DFT results

Calculations on the Si/Ge interface, (110) orientation, at the in-plane lattice constant of Ge with HSE06 + spin-orbit coupling yield a conduction band offset of the second layer with respect to the first layer of 0.447 eV, a valence band offset of the first layer with respect to the second layer of -0.576 eV, a calculated energy gap of the first layer of 0.845 eV and a calculated energy gap of the second layer of 0.716 eV. Experimentally, the interface of Si with Ge has a conduction band offset of 0.222 eV (in size, 298 K, n-Ge on p-Si heterojunction, capacitance-voltage) and a valence band offset of 0.83 eV (in size, film, Ge pseudomorphically strained on Si, X-ray photoelectron spectroscopy).

Calculations on TiNBr on In2Se3-tet with HSE06 with r²SCAN's spin-orbit shift (remark: unreliable, as it has next to no gap) yield a calculated energy gap of the bottom layer of 1.504 eV and a calculated energy gap of the top layer of 1.597 eV.

Calculations on Si→In substitution at the WSi$_{2}$(110)/Si(001) junction interface (1.12 × 10¹⁴ atoms per square centimeter) with DFT-r2SCAN (remark: an idealized interface; this method failed its lab check) yield an energy difference ΔE for Si-site substitution in bulk-like Si, measured from the main interface site of 1.18 eV, a substitutional impurity energy in the seventh atomic plane of silicon, referenced to the principal interface site of 1.11 eV, an energy for Si-site substitution in the third atomic layer of Si with respect to the main interfacial site of 0.61 eV, a solute energy relative to the main interface site (Si site, second atomic layer on the Si side) of 0.24 eV, an energy on the Si site in the first atomic layer of WSi$_{2}$ relative to the main interface site of 0.00 eV and a substitutional impurity energy in the first atomic plane of silicon, referenced to the principal interfacial site of 0.04 eV.

With r²SCAN+rVV10 with HSE06 band edges, we obtain for a Sc$_{2}$C (0001)/Ga$_{4}$GeO$_{8}$ (20$\bar{1}$) stack (remark: this method failed a lab check: a barrier's change between two metals on one substrate) a Schottky barrier to the conduction band of 0.13 eV and a Schottky barrier to the valence band of 4.12 eV.

With r²SCAN+rVV10 with HSE06 band edges, we obtain for P-6m2 WN(0001) on Pnma SrZnO2(001) (remark: this method failed a lab check: a barrier's change between two metals on one substrate) a Schottky barrier to the conduction band of 0.21 eV and a Schottky barrier to the valence band of 3.64 eV.

With r²SCAN with HSE06 band edges, we obtain for V5Si3 on Si(110), with segregated Se (remark: this method failed its lab check) a Schottky barrier to the conduction band of 0.38 eV and a Schottky barrier to the valence band of 0.74 eV.

Calculations on an AlB2-type YSi$_{2}$ (11$\bar{2}$0)/Rb$_{2}$S$_{5}$ (001) stack with r²SCAN+rVV10 with HSE06 band edges (remark: this method failed a lab check: a barrier's change between two metals on one substrate) yield a Schottky barrier to the conduction band of 1.50 eV and a Schottky barrier to the valence band of 1.26 eV.

With r²SCAN+rVV10 with HSE06 band edges, we obtain for a VIr$_{3}$ (110)/SnO$_{2}$ (100) stack (remark: this method failed a lab check: a barrier's change between two metals on one substrate) a Schottky barrier to the conduction band of -0.18 eV and a Schottky barrier to the valence band of 3.03 eV.

With a dielectric-dependent hybrid + spin-orbit coupling, we obtain for the La$_{0.5}$Bi$_{0.5}$ScO$_{3}$/PbSn$_{0.25}$Ti$_{0.75}$O$_{3}$ interface, (001) orientation, at the in-plane lattice constant of PbSn$_{0.25}$Ti$_{0.75}$O$_{3}$ a valence band offset of the first layer with respect to the second layer of -0.054 eV, a calculated energy gap of the first layer of 3.793 eV and a calculated energy gap of the second layer of 2.601 eV.

With DFT-r2SCAN, we obtain for TaNi$_{2}$Ga deposited on AlGaSb$_{2}$ (110) a specific interface energy γ$_{i}$ of 0.73 J/m2.

With r²SCAN+rVV10, we obtain for a film of Ga (010) on CoSi (001) an ideal work of separation (W$_{sep}$) of 2.44 J/m2, a work of adhesion (lesser of the work of separation and twice the metal surface energy) of 2.44 J/m2 and a separation between the metal and substrate slabs of 1.87 Å.

With r²SCAN+rVV10 with HSE06 band edges, we obtain for R-3m GeSb2Te4(0001) on P-43m Cu3TaS4(110) a valence band offset of the film with respect to the substrate of 0.61 eV.

With r²SCAN+rVV10, we obtain for P-6m2 TaN(10-10) on Pm-3m PrMg(100) a separation work of 2.37 J/m2, a shortest interfacial contact distance of 2.37 Å and a ΔΦ (film relative to the substrate) of 2.88 eV.

With DFT-r2SCAN, we obtain for amorphous Pr2Si2O7 on GaP (remark: a learned potential made the glass; this method failed its lab check) a volumetric mass density of the gate dielectric of 4.643 g/cm³ and an electronic contribution to the insulator's dielectric constant of 3.171.

With r²SCAN+rVV10, we obtain for a film of Ru (0001) on CeO$_{2}$ (111) (remark: this method failed a lab check: a work of adhesion's change between two substrates) an ideal work of separation (W$_{sep}$) of 2.16 J/m2, a work of adhesion (lesser of the work of separation and twice the metal surface energy) of 2.16 J/m2 and a contact angle θ of 109 degrees.

With r²SCAN+rVV10, we obtain for Ti$_{2}$GaC (0001) on a ZnGa$_{2}$O$_{4}$ (111) substrate (remark: this method failed a lab check: work of separation) a separation work of 3.54 J/m2.